Simulation summary

With HSE06+rVV10 on r²SCAN+rVV10 geometries, we obtain for single Cd atom on freestanding InSe monolayer with one Se vacancy in the top Se layer (at the site where it settles coming from above, 63 atoms per repeat unit of the sheet) an energy of the highest occupied state referenced to the atom-side vacuum level of -5.68 eV and a lowest unoccupied level relative to vacuum on the atom side of -4.07 eV. Calculations on single Cd atom on free-standing monolayer 1H-WS2 with one S of the top layer substituted by O (at the site where it settles coming from above, 81 atoms per repeat unit of the sheet) with r²SCAN+rVV10 yield an energy of the highest occupied state referenced to the atom-side vacuum level of -5.47 eV and a lowest unoccupied level relative to vacuum on the atom side of -4.08 eV.